First-principles data

bare Co(0001) substrate, ordered monolayer of the amine C8H19N (R-NH2 → RNH2*, R = octyl)
functional: r²SCAN+rVV10 on rev-vdW-DF2 geometries
remark: not checked against measurements; a small difference, which magnifies errors
reaction energy per added molecule (on going from 3.81 to 4.76 per nm², negative if favourable): -0.9 eV
reaction energy per added molecule (on going from 4.76 to 5.44 per nm², negative if favourable): -0.9 eV

O-deficient t-Hf<sub>0.5</sub>Zr<sub>0.5</sub>O<sub>2</sub> (P42/nmc) with 3.12% of O sites vacant and uncompensated, fully relaxed, single Hf<sub>16</sub>Zr<sub>16</sub>O<sub>62</sub> SQS
functional: r²SCAN+rVV10
mean Born effective charge of Hf: 5.40 e
mean Born effective charge of Zr: 5.13 e
mean Born effective charge of O: -2.72 e

polar orthorhombic (Pca21) Hf0.5Zr0.5O2 with Se on 3.12% of the anion sites, stress-free, one quasi-random Hf16Zr16O62Se2 cell
functional: r²SCAN+rVV10
mean Bader charge of Hf: 2.71 e
mean Bader charge of Zr: 2.66 e
mean Bader charge of O: -1.35 e
mean Bader charge of Se: -1.03 e

CaPt5 in P6/mmm
functional: DFT-PBEsol
remark: not checked against measurements
Fermi surface area summed over both spins: 26.6 Å⁻²
mean Fermi velocity: 6.03 ×10⁵ m/s
density of states at the Fermi level: 0.531 states/(eV atom)

TiN(100) (clean surface), reaction Mo(PhEt)2 → C16H19Mo* + H* (by C-H scission, on the surface's metal atoms; Mo(PhEt)2 = bis(ethylbenzene)molybdenum) at a full inhibitor layer of pyridine (bound by pyridine → C5H4N* + ½ H2; 4.5 per nm²), less one molecule per cell,, 1.78 nm² slab cell, gas phase at 10 Pa
functional: transition-state theory on r²SCAN+rVV10
remark: not checked against measurements; an unconfirmed saddle; with estimated vibrations
Arrhenius activation energy of the reaction from the adsorbed state (250 °C): 1.96 eV
log10 of the prefactor of the reaction from the adsorbed state in s⁻¹ (250 °C): 12.8
log10 of the rate constant of the reaction from the adsorbed state in s⁻¹ (250 °C): -6.1

wurtzite-type GaN with gadolinium substituted on 16.7% of the cation sites, fully relaxed, single Ga<sub>40</sub>Gd<sub>8</sub>N<sub>48</sub> SQS
functional: r²SCAN+rVV10
density: 6.613 g/cm³
effective polar phonon frequency (perpendicular to c): 510 cm-1
effective polar phonon frequency (along c): 461 cm-1

freestanding (101)-oriented tetragonal HfO<sub>2</sub> (P42/nmc) thin film with a thickness of 6 cation layers, indexed on a 3.6 × 3.6 × 5.2 Å cell, bare, doped with 1 Zr for Hf per 45 Å² cell, dopants in the second cation layer
functional: LDA on r²SCAN+rVV10 geometries
remark: not checked against measurements; the doped film is only metastable
solution energy (taking up monoclinic ZrO2 and giving off monoclinic HfO2): -0.050 eV per Zr
change on doping in the vacuum-level step (face near the dopants minus far face): 0.01 eV

Al(CH<sub>3</sub>CH(CH<sub>2</sub>)CH<sub>3</sub>)I* → Al(CH<sub>3</sub>CH(CH<sub>2</sub>)CH<sub>3</sub>)* + I* on the Al/Sc-terminated Al<sub>3</sub>Sc(111) surface
functional: harmonic transition-state theory on RPBE//rev-vdW-DF2
log10 of the forward rate constant in s⁻¹ (200 °C): 11.5
log10 of the forward rate constant in s⁻¹ (300 °C): 11.7
log10 of the forward rate constant in s⁻¹ (400 °C): 11.8
log10 of the backward rate constant in s⁻¹ (300 °C, per site at unit coverages): 10.6

AlCl3 adsorbate on non-crystalline Ta2O5 with an areal density of 4.7 OH groups per nm², coverage 0.79 per nm², intact
functional: r²SCAN+rVV10
remark: partly dissociated, with a bond stretched by over 18%; one small patch, and a learned potential made the glass; the surface is metastable, as it has a lower form
net Bader charge on the adsorbate: 0.15 e
vacuum level shift on adsorption: 0.95 eV

Si(001)–Si<sub>4</sub>O<sub>5</sub>N<sub>2</sub> interface, Si atom (bonded to 3 N at 1.73 to 1.76 Å and 1 Si at 2.38 Å; 1.5 Å from the defect's centre; 2.7 Å into the amorphous Si4O5N2 from the interface) at an O vacancy (charge 0; 1.3 Å into the amorphous Si4O5N2 from the interface) in a stack
functional: HSE06 ΔSCF
remark: atoms' shifts narrowly missed their lab check; one small model of the interface; the frozen core made Si's shifts 12% too large in test molecules; includes this model's interface dipole
core-level Si 2p binding-energy shift (relative to the mean line inside the Si without the defect): 1.89 eV

aqueous-phase Zr–N bond scission by F⁻ in the model cluster Zr(OH)<sub>3</sub>-NHZr(OH)<sub>3</sub> for the oxidised surface of zirconium nitride, microsolvated by 3 extra waters, 1 mol/L etchant, metal binds the entering ligand first
functional: LC-ωPBE-D3(BJ)/SMD//B3LYP-D4
remark: this method missed its lab check; includes the metal's uptake of water; the metal may hold too few waters; forms with a further bridge, which can be much lower, were left out
Gibbs energy of the reactant complex relative to the separated reactants (25 °C): -117.4 kJ/mol
Gibbs energy of the first transition state relative to the separated reactants (Zr-F forms, 25 °C): -100.6 kJ/mol
Gibbs energy of the intermediate relative to the separated reactants (with the bond whole and a new group other than water on the metal, 25 °C): -163.6 kJ/mol
Gibbs energy of the second transition state relative to the separated reactants (Zr-N breaks, 25 °C): -103.3 kJ/mol
Gibbs energy of the product complex relative to the separated reactants (25 °C): -193.3 kJ/mol

Si<sub>32</sub>P<sub>4</sub>O<sub>74</sub> model of phosphosilicate glass with one phosphorus atom per eight silicon atoms, one Ne atom, site of lowest insertion energy in one supercell, nearest atom of the unperturbed glass 2.96 Å from its center, tightest contact Ne–O 2.97 Å
functional: r²SCAN+rVV10
remark: not checked against measurements; the glass is a bond-switching model
solution energy (from the free gas, negative if bound): -0.16 eV
zero-point correction to the solution energy: 0.01 eV

gas-phase DEA reaction CuCl(OH) + e⁻ → Cu(OH)⁻ + Cl
functional: r²SCAN-D4//ωB97X-D3(BJ)
remark: not checked against measurements; the double hybrid and the other functionals disagree
thermochemical threshold energy at 0 K: 2.48 eV

cubic diindium trioxide, Cu interstitial defect (Cu<sub>i</sub>), charge state +1, free-carrier scattering neglected, defect concentration 1 × 10²⁰ cm⁻³
functional: r²SCAN + T-matrix and Boltzmann transport
remark: this method missed its lab check on dopants that give free carriers; the defect's scattering is probably a little low; rough, as an atom is too loosely held to be harmonic
lattice thermal conductivity at 200 K: 10.1 W/(m K)
lattice thermal conductivity at 400 K: 6.07 W/(m K)
lattice thermal conductivity at 600 K: 4.57 W/(m K)

low-density a-InGaZnO<sub>4</sub> (ρ = 5.24 g/cm³), O atom (bonded to 2 In, 1 Ga and 1 Zn; 3.45 Å from the defect) at interstitial H (charge -1; as H on metal; nearest metals Zn at 1.7 Å, Zn at 1.8 Å, In at 3.1 Å, In at 3.4 Å and Zn at 3.7 Å)
functional: DFT-r2SCAN
remark: not checked against measurements; a learned potential made the glass; the structure isn't a minimum in HSE06; usually not the lowest form at this charge; includes a lasting rearrangement of the glass; without the cell's charged background, about 0.2 eV higher per unit of positive charge; with the core hole its sign may differ
initial-state O 1s binding-energy shift (relative to its element's mean in the defect-free film): 0.48 eV
initial-state O 1s binding-energy shift (relative to the same atom without the defect): -0.28 eV

reaction ZrCl* → Zr* + Cl* on Si-terminated ZrSi2(021) (axes c < a < b)
functional: harmonic transition-state theory on optB88-vdW//rev-vdW-DF2
remark: the same calculation in rev-vdW-DF2 missed its lab check on barriers
log10 of the forward rate constant in s⁻¹ (200 °C): -2.4
log10 of the forward rate constant in s⁻¹ (300 °C): 0.1
log10 of the forward rate constant in s⁻¹ (400 °C): 1.9
log10 of the backward rate constant in s⁻¹ (300 °C, per site at unit coverages): 7.2

β-Si3N4(0001) with 6.0 F and 6.0 NH per nm², C atom (in C2H6Al; bonded to 3 H and Al; one of 2 alike) of reacted AlMe3 (split into C2H6AlF (with F from the slab, with no bond to the surface) and CH3 (on Si)), at a coverage of 0.67/nm²
functional: r²SCAN on r²SCAN+rVV10 geometries
remark: other products may be lower
Bader charge of C (ground state): -0.71 e
Bader charge of C (with the core hole, counting its charge): -1.37 e
adsorbate's gain of Bader electrons with the core hole (which overstates the charge transfer): 0.10

oxygen vacancy with incorporated nitrogen near the interface between amorphous Al<sub>2</sub>O<sub>3</sub> and the amorphous InGaZnO<sub>4</sub> beneath it, 5.1 Å deep in a-Al<sub>2</sub>O<sub>3</sub>, measured from interface 2
functional: DFT-HSE06
remark: one site in one model; a metastable level; includes a wider rearrangement of the stack; an unsure charge correction; this method missed its lab check
transition level above valence band of amorphous InGaZnO4 (+4/+3): 1.80 eV

amorphous In-Ga-Zn oxide (In:Ga:Zn = 5:1:3), O atom (bonded to 4 In; 2.22 Å from the defect) at interstitial H (charge +1; as a hydroxyl; nearest metals In at 2.6 Å, Zn at 2.6 Å, In at 2.6 Å, In at 2.6 Å and In at 2.7 Å)
functional: LAK on r²SCAN geometries
remark: such values missed their lab check; a learned potential made the glass
quadrupole coupling C_Q of ¹⁷O: 2.30 MHz

CH<sub>3</sub>CHC(O)CHC* → CH<sub>3</sub>CC(O)CHC* + H* on Ru(0001)
functional: r²SCAN+rVV10//rev-vdW-DF2
remark: the same calculation in rev-vdW-DF2 missed its lab check
activation barrier from the adsorbed reactant: 0.78 eV

aqueous Si-O scission with HF<sub>2</sub>⁻ as the etching species (Si(OH)<sub>3</sub>-OSiH<sub>3</sub> cluster for SiO<sub>2</sub>), associative attack at 1 molar etchant, with 4 more water molecules included explicitly
functional: r²SCAN-D4/SMD//B3LYP-D4
remark: this method missed its lab check
Gibbs energy of the reactant complex relative to the separated reactants (25 °C): -2.5 kJ/mol
Gibbs energy of the first transition state relative to the separated reactants (Si-F forms and H transfer, 25 °C): 39.1 kJ/mol
Gibbs energy of the intermediate relative to the separated reactants (adduct, 25 °C): 18.9 kJ/mol
Gibbs energy of the second transition state relative to the separated reactants (Si-O breaks and H transfer, 25 °C): 44.6 kJ/mol
Gibbs energy of the product complex relative to the separated reactants (25 °C): -1.3 kJ/mol

amorphous HfO2 with 6.7 OH per nm², inhibitor layer of trimethylamine (bound by NMe3 → NMe3*), 1.19 nm² cell
functional: r²SCAN+rVV10
remark: this method missed its lab check on layers' densities and losses; one patch of a glass that a learned potential made; this layer may not form
reaction energy per added molecule (from 0 to 0.8 per nm²): -1.22 eV

clean tungsten (110) surface, methoxo(methyl)bis(methylcyclopentadienyl)hafnium adsorbed on a full inhibitor layer of trimethoxy(propyl)silane (bound by Si(nPr)(OMe)3 → SiC5H13O2* + CH2O* + ½ H2; 2.0 per nm²), less one molecule per cell,, A = 1.48 nm² per cell
functional: optB88-vdW//r²SCAN+rVV10
remark: not checked against measurements; the reference layer relaxed to a lower form
molecular adsorption energy (negative if bound): -1.63 eV

zinc-blende indium monophosphide in F-43m, P on the In site (PIn), charge 0, atom: In with 4 P at 2.52 to 2.58 Å, 4.1 Å from the defect
functional: PBEsol ΔSCF on r²SCAN geometries
remark: such values missed their lab check, which had only other elements; one k-point can split like atoms by about 0.3 eV
core-level In 3d binding-energy shift (relative to the perfect crystal): -0.23 eV